scalar-relativistic CCSD(T) predicts that an isolated I⁰–Ir⁰ atom pair (lowest state found, referenced to the free atoms) (remark: not checked against measurements) has an interatomic potential energy U(r) at r = 0.5 Å of 4369.2 eV, an interatomic potential energy U(r) at r = 0.6 Å of 2440.1 eV, an interatomic potential energy U(r) at r = 0.7 Å of 1410.9 eV, an interatomic potential energy U(r) at r = 0.8 Å of 839.1 eV, an interatomic potential energy U(r) at r = 0.9 Å of 519.5 eV and an interatomic potential energy U(r) at r = 1 Å of 330.0 eV.

scalar-relativistic ωB97M-V gives an isolated Cr⁰–Lu⁰ atom pair (lowest state found, referenced to the free atoms) (remark: not checked against measurements) an interatomic potential energy U(r) at r = 1.3 Å of 28.38 eV, an interatomic potential energy U(r) at r = 1.4 Å of 17.58 eV, an interatomic potential energy U(r) at r = 1.5 Å of 10.93 eV, an interatomic potential energy U(r) at r = 1.6 Å of 6.652 eV, an interatomic potential energy U(r) at r = 1.8 Å of 2.612 eV and an interatomic potential energy U(r) at r = 2 Å of 1.210 eV.

scalar-relativistic MP2 gives an isolated F⁰–V⁰ atom pair (lowest state found, referenced to the free atoms) (remark: not checked against measurements; less sure, as one determinant describes the pair poorly) an interatomic potential energy U(r) at r = 0.2 Å of 4286.7 eV.

scalar-relativistic Hartree-Fock predicts that an isolated Ag⁰–Ta⁰ atom pair (lowest state found, referenced to the free atoms) (remark: not checked against measurements; lacks spin-orbit coupling, which matters here) has an interatomic potential energy U(r) at r = 1.8 Å of 8.960 eV, an interatomic potential energy U(r) at r = 2 Å of 4.151 eV, an interatomic potential energy U(r) at r = 2.2 Å of 1.671 eV and an interatomic potential energy U(r) at r = 2.4 Å of 0.425 eV.

scalar-relativistic MP2 predicts that an isolated Ne⁰–Mg⁰ atom pair (lowest state found, referenced to the free atoms) (remark: not checked against measurements) has an interatomic potential energy U(r) at r = 0.35 Å of 842.0 eV, an interatomic potential energy U(r) at r = 0.4 Å of 595.0 eV, an interatomic potential energy U(r) at r = 0.45 Å of 433.3 eV, an interatomic potential energy U(r) at r = 0.5 Å of 325.2 eV, an interatomic potential energy U(r) at r = 0.6 Å of 200.9 eV and an interatomic potential energy U(r) at r = 0.7 Å of 139.4 eV.

scalar-relativistic MP2 predicts that an isolated Ca⁰–Hg⁰ atom pair (lowest state found, referenced to the free atoms) (remark: not checked against measurements) has an interatomic potential energy U(r) at r = 3 Å of 0.098 eV and an interatomic potential energy U(r) at r = 3.25 Å of -0.030 eV.

scalar-relativistic ωB97M-V predicts that an isolated Y⁰–Pt⁰ atom pair (lowest state found, referenced to the free atoms) (remark: not checked against measurements) has an interatomic potential energy U(r) at r = 0.8 Å of 651.3 eV, an interatomic potential energy U(r) at r = 0.9 Å of 391.7 eV and an interatomic potential energy U(r) at r = 1 Å of 237.9 eV.

scalar-relativistic MP2 gives an isolated He⁰–Ni⁰ atom pair (lowest state found, referenced to the free atoms) (remark: not checked against measurements) an interatomic potential energy U(r) at r = 0.25 Å of 762.5 eV, an interatomic potential energy U(r) at r = 0.3 Å of 490.3 eV, an interatomic potential energy U(r) at r = 0.35 Å of 327.0 eV, an interatomic potential energy U(r) at r = 0.4 Å of 225.6 eV, an interatomic potential energy U(r) at r = 0.45 Å of 160.4 eV and an interatomic potential energy U(r) at r = 0.5 Å of 117.1 eV.

scalar-relativistic Hartree-Fock predicts that an isolated pair of neutral Na and Ag atoms (lowest electronic state found, relative to the separate atoms) (remark: not checked against measurements) has an interatomic potential energy U(r) at r = 0.2 Å of 9490.7 eV, an interatomic potential energy U(r) at r = 0.25 Å of 5829.7 eV, an interatomic potential energy U(r) at r = 0.3 Å of 3822.1 eV, an interatomic potential energy U(r) at r = 0.35 Å of 2654.7 eV, an interatomic potential energy U(r) at r = 0.4 Å of 1912.3 eV and an interatomic potential energy U(r) at r = 0.45 Å of 1385.9 eV.

scalar-relativistic r2SCAN gives an isolated Be⁰–Nb⁰ atom pair (lowest state found, referenced to the free atoms) (remark: not checked against measurements) an interatomic potential energy U(r) at r = 1.4 Å of 6.105 eV, an interatomic potential energy U(r) at r = 1.5 Å of 4.068 eV, an interatomic potential energy U(r) at r = 1.6 Å of 2.478 eV, an interatomic potential energy U(r) at r = 1.8 Å of 0.402 eV, an interatomic potential energy U(r) at r = 2 Å of -0.692 eV and an interatomic potential energy U(r) at r = 2.2 Å of -1.082 eV.

scalar-relativistic ωB97M-V predicts that an isolated C⁰–Nb⁰ atom pair (lowest state found, referenced to the free atoms) (remark: not checked against measurements) has an interatomic potential energy U(r) at r = 0.9 Å of 59.53 eV, an interatomic potential energy U(r) at r = 1 Å of 32.21 eV, an interatomic potential energy U(r) at r = 1.1 Å of 15.78 eV, an interatomic potential energy U(r) at r = 1.2 Å of 6.115 eV, an interatomic potential energy U(r) at r = 1.3 Å of 0.457 eV and an interatomic potential energy U(r) at r = 1.4 Å of -2.764 eV.

scalar-relativistic Hartree-Fock predicts that an isolated F⁰–Cd⁰ atom pair (lowest state found, referenced to the free atoms) (remark: not checked against measurements) has an interatomic potential energy U(r) at r = 0.5 Å of 867.5 eV, an interatomic potential energy U(r) at r = 0.6 Å of 481.8 eV, an interatomic potential energy U(r) at r = 0.7 Å of 282.8 eV, an interatomic potential energy U(r) at r = 0.8 Å of 172.6 eV, an interatomic potential energy U(r) at r = 0.9 Å of 108.2 eV and an interatomic potential energy U(r) at r = 1 Å of 69.13 eV.

scalar-relativistic ωB97M-V gives an isolated pair of neutral Tc and In atoms (lowest electronic state found, relative to the separate atoms) (remark: not checked against measurements) an interatomic potential energy U(r) at r = 0.8 Å of 588.3 eV, an interatomic potential energy U(r) at r = 0.9 Å of 359.5 eV, an interatomic potential energy U(r) at r = 1 Å of 229.4 eV, an interatomic potential energy U(r) at r = 1.1 Å of 150.3 eV, an interatomic potential energy U(r) at r = 1.2 Å of 99.53 eV and an interatomic potential energy U(r) at r = 1.3 Å of 66.11 eV.

scalar-relativistic ωB97M-V gives an isolated Nb⁰–Pt⁰ atom pair (lowest state found, referenced to the free atoms) (remark: not checked against measurements) an interatomic potential energy U(r) at r = 0.8 Å of 671.1 eV, an interatomic potential energy U(r) at r = 0.9 Å of 399.4 eV and an interatomic potential energy U(r) at r = 1 Å of 240.9 eV.

scalar-relativistic Hartree-Fock gives an isolated Ru⁰–Sn⁰ atom pair (lowest state found, referenced to the free atoms) (remark: not checked against measurements) an interatomic potential energy U(r) at r = 1.4 Å of 49.60 eV, an interatomic potential energy U(r) at r = 1.5 Å of 33.20 eV, an interatomic potential energy U(r) at r = 1.6 Å of 21.95 eV, an interatomic potential energy U(r) at r = 1.8 Å of 9.192 eV, an interatomic potential energy U(r) at r = 2 Å of 3.551 eV and an interatomic potential energy U(r) at r = 2.2 Å of 1.077 eV.

scalar-relativistic CCSD(T) predicts that an isolated K⁰–La⁰ atom pair (lowest state found, referenced to the free atoms) (remark: not checked against measurements) has an interatomic potential energy U(r) at r = 2.8 Å of 0.262 eV and an interatomic potential energy U(r) at r = 3 Å of -0.038 eV.

scalar-relativistic ωB97M-V predicts that an isolated B⁰–N⁰ atom pair (lowest state found, referenced to the free atoms) (remark: not checked against measurements) has an interatomic potential energy U(r) at r = 0.6 Å of 66.53 eV, an interatomic potential energy U(r) at r = 0.7 Å of 35.47 eV, an interatomic potential energy U(r) at r = 0.8 Å of 16.72 eV, an interatomic potential energy U(r) at r = 0.9 Å of 5.973 eV, an interatomic potential energy U(r) at r = 1 Å of 0.074 eV and an interatomic potential energy U(r) at r = 1.1 Å of -2.821 eV.

scalar-relativistic Hartree-Fock gives an isolated pair of neutral K and Sr atoms (lowest electronic state found, relative to the separate atoms) (remark: not checked against measurements) an interatomic potential energy U(r) at r = 1.2 Å of 76.22 eV, an interatomic potential energy U(r) at r = 1.3 Å of 55.37 eV, an interatomic potential energy U(r) at r = 1.4 Å of 40.61 eV, an interatomic potential energy U(r) at r = 1.5 Å of 30.14 eV, an interatomic potential energy U(r) at r = 1.6 Å of 22.57 eV and an interatomic potential energy U(r) at r = 1.8 Å of 12.93 eV.

scalar-relativistic r2SCAN predicts that an isolated Cu⁰–Hg⁰ atom pair (lowest state found, referenced to the free atoms) (remark: not checked against measurements) has an interatomic potential energy U(r) at r = 2.4 Å of -0.572 eV.

scalar-relativistic CCSD(T) predicts that an isolated As⁰–Tl⁰ atom pair (lowest state found, referenced to the free atoms) (remark: not checked against measurements; lacks spin-orbit coupling, which matters here) has an interatomic potential energy U(r) at r = 1.8 Å of 5.134 eV, an interatomic potential energy U(r) at r = 2 Å of 1.326 eV, an interatomic potential energy U(r) at r = 2.2 Å of -0.335 eV and an interatomic potential energy U(r) at r = 2.4 Å of -1.081 eV.

scalar-relativistic r2SCAN predicts that an isolated Si⁰–Sn⁰ atom pair (lowest state found, referenced to the free atoms) (remark: not checked against measurements) has an interatomic potential energy U(r) at r = 0.7 Å of 472.5 eV, an interatomic potential energy U(r) at r = 0.8 Å of 286.9 eV, an interatomic potential energy U(r) at r = 0.9 Å of 175.4 eV, an interatomic potential energy U(r) at r = 1 Å of 110.1 eV, an interatomic potential energy U(r) at r = 1.1 Å of 70.94 eV and an interatomic potential energy U(r) at r = 1.2 Å of 46.60 eV.

scalar-relativistic r2SCAN gives an isolated pair of neutral Nb and La atoms (lowest electronic state found, relative to the separate atoms) (remark: not checked against measurements) an interatomic potential energy U(r) at r = 0.35 Å of 8704.7 eV, an interatomic potential energy U(r) at r = 0.4 Å of 5984.9 eV, an interatomic potential energy U(r) at r = 0.45 Å of 4302.7 eV, an interatomic potential energy U(r) at r = 0.5 Å of 3185.1 eV, an interatomic potential energy U(r) at r = 0.6 Å of 1812.1 eV and an interatomic potential energy U(r) at r = 0.7 Å of 1045.4 eV.

scalar-relativistic ωB97M-V gives an isolated pair of neutral Ne and Te atoms (lowest electronic state found, relative to the separate atoms) (remark: not checked against measurements) an interatomic potential energy U(r) at r = 1.1 Å of 55.65 eV, an interatomic potential energy U(r) at r = 1.2 Å of 35.13 eV, an interatomic potential energy U(r) at r = 1.3 Å of 22.54 eV, an interatomic potential energy U(r) at r = 1.4 Å of 14.73 eV, an interatomic potential energy U(r) at r = 1.5 Å of 9.827 eV and an interatomic potential energy U(r) at r = 1.6 Å of 6.714 eV.

scalar-relativistic ωB97M-V gives an isolated K⁰–Ba⁰ atom pair (lowest state found, referenced to the free atoms) (remark: not checked against measurements) an interatomic potential energy U(r) at r = 0.6 Å of 1032.0 eV, an interatomic potential energy U(r) at r = 0.7 Å of 625.9 eV, an interatomic potential energy U(r) at r = 0.8 Å of 406.3 eV, an interatomic potential energy U(r) at r = 0.9 Å of 276.8 eV, an interatomic potential energy U(r) at r = 1 Å of 193.1 eV and an interatomic potential energy U(r) at r = 1.1 Å of 134.4 eV.

scalar-relativistic CCSD(T) predicts that an isolated Ta⁰–Tl⁰ atom pair (lowest state found, referenced to the free atoms) (remark: not checked against measurements) has an interatomic potential energy U(r) at r = 0.9 Å of 537.3 eV, an interatomic potential energy U(r) at r = 1 Å of 333.1 eV and an interatomic potential energy U(r) at r = 1.1 Å of 212.2 eV.

scalar-relativistic LDA gives an isolated Pd⁰–Hf⁰ atom pair (lowest state found, referenced to the free atoms) (remark: not checked against measurements; lacks spin-orbit coupling, which matters here) an interatomic potential energy U(r) at r = 1.1 Å of 133.6 eV, an interatomic potential energy U(r) at r = 1.2 Å of 81.09 eV, an interatomic potential energy U(r) at r = 1.3 Å of 48.45 eV, an interatomic potential energy U(r) at r = 1.4 Å of 27.96 eV, an interatomic potential energy U(r) at r = 1.5 Å of 15.11 eV and an interatomic potential energy U(r) at r = 1.6 Å of 7.057 eV.

scalar-relativistic CCSD(T) gives an isolated Ne⁰–W⁰ atom pair (lowest state found, referenced to the free atoms) (remark: not checked against measurements; lacks spin-orbit coupling, which matters here) an interatomic potential energy U(r) at r = 1.4 Å of 13.66 eV, an interatomic potential energy U(r) at r = 1.5 Å of 8.618 eV, an interatomic potential energy U(r) at r = 1.6 Å of 5.481 eV, an interatomic potential energy U(r) at r = 1.8 Å of 2.389 eV, an interatomic potential energy U(r) at r = 2 Å of 1.267 eV and an interatomic potential energy U(r) at r = 2.2 Å of 0.833 eV.

scalar-relativistic PBE0 predicts that an isolated I⁰–Re⁰ atom pair (lowest state found, referenced to the free atoms) (remark: not checked against measurements) has an interatomic potential energy U(r) at r = 0.9 Å of 495.0 eV, an interatomic potential energy U(r) at r = 1 Å of 316.5 eV and an interatomic potential energy U(r) at r = 1.1 Å of 205.5 eV.

scalar-relativistic Hartree-Fock gives an isolated Pd⁰–Re⁰ atom pair (lowest state found, referenced to the free atoms) (remark: not checked against measurements) an interatomic potential energy U(r) at r = 0.4 Å of 7766.7 eV, an interatomic potential energy U(r) at r = 0.45 Å of 5368.5 eV, an interatomic potential energy U(r) at r = 0.5 Å of 3797.5 eV, an interatomic potential energy U(r) at r = 0.6 Å of 2051.3 eV, an interatomic potential energy U(r) at r = 0.7 Å of 1175.3 eV and an interatomic potential energy U(r) at r = 0.8 Å of 685.0 eV.

scalar-relativistic ωB97M-V gives an isolated Be⁰–O⁰ atom pair (lowest state found, referenced to the free atoms) (remark: not checked against measurements) an interatomic potential energy U(r) at r = 0.25 Å of 515.3 eV, an interatomic potential energy U(r) at r = 0.3 Å of 341.5 eV, an interatomic potential energy U(r) at r = 0.35 Å of 236.9 eV, an interatomic potential energy U(r) at r = 0.4 Å of 171.4 eV, an interatomic potential energy U(r) at r = 0.45 Å of 128.9 eV and an interatomic potential energy U(r) at r = 0.5 Å of 100.2 eV.

scalar-relativistic r2SCAN predicts that an isolated N⁰–Si⁰ atom pair (lowest state found, referenced to the free atoms) (remark: not checked against measurements) has an interatomic potential energy U(r) at r = 0.9 Å of 37.93 eV, an interatomic potential energy U(r) at r = 1 Å of 20.06 eV, an interatomic potential energy U(r) at r = 1.1 Å of 8.795 eV, an interatomic potential energy U(r) at r = 1.2 Å of 2.042 eV, an interatomic potential energy U(r) at r = 1.3 Å of -1.772 eV and an interatomic potential energy U(r) at r = 1.4 Å of -3.718 eV.

scalar-relativistic MP2 gives an isolated Ga⁰–Y⁰ atom pair (lowest state found, referenced to the free atoms) (remark: not checked against measurements) an interatomic potential energy U(r) at r = 0.4 Å of 3661.3 eV, an interatomic potential energy U(r) at r = 0.45 Å of 2606.9 eV, an interatomic potential energy U(r) at r = 0.5 Å of 1914.6 eV, an interatomic potential energy U(r) at r = 0.6 Å of 1065.7 eV, an interatomic potential energy U(r) at r = 0.7 Å of 586.9 eV and an interatomic potential energy U(r) at r = 0.8 Å of 345.2 eV.